| formula | space group | functional | result |
|---|---|---|---|
| Hf3Ni2Pd2P4 | Pm | DFT (r2SCAN) | ρλ product along the least favorable axis 186 ×10⁻¹⁶ Ω m² |
| Sc2CoAu | P4/mmm | DFT (r2SCAN) | ρλ product along the least favorable axis 34.8 ×10⁻¹⁶ Ω m² |
| La4Ga3Ge | Pmm2 | DFT (r2SCAN) | ρλ product along the least favorable axis 61.7 ×10⁻¹⁶ Ω m²; spin polarisation of the current 31 % |
| Pr4Pd10In21 | C2/m | DFT (r2SCAN) | ρλ product along the least favorable axis 64.7 ×10⁻¹⁶ Ω m² |
| Ba2NiPt4Sb3 | P-4m2 | DFT (r2SCAN) | ρλ product along the least favorable axis 85.7 ×10⁻¹⁶ Ω m² |
| TaMn4Ni15 | P4/mmm | DFT (r2SCAN) | ρλ product along the least favorable axis 31.8 ×10⁻¹⁶ Ω m²; spin polarisation of the current 15 % |
| Y3NbRu4 | P4/mmm | DFT (r2SCAN) | ρλ product along the least favorable axis 21.9 ×10⁻¹⁶ Ω m² |
| MgPt5Ge | P4/mmm | DFT (r2SCAN) | ρλ product along the least favorable axis 12.0 ×10⁻¹⁶ Ω m² |
| ScHf4TaGe4 | P4/m | DFT (r2SCAN) | ρλ product along the least favorable axis 20.2 ×10⁻¹⁶ Ω m²; spin polarisation of the current 18 % |
| Ta2VRu3 | Cmmm | DFT (r2SCAN) | ρλ product along the least favorable axis 29.7 ×10⁻¹⁶ Ω m² |
| Ti8C3N | P6_3mc | DFT (r2SCAN) | ρλ product along the least favorable axis 28.8 ×10⁻¹⁶ Ω m² |
| TmZnAl | P63/mmc | DFT (r2SCAN) | ρλ product along the least favorable axis 12.5 ×10⁻¹⁶ Ω m² |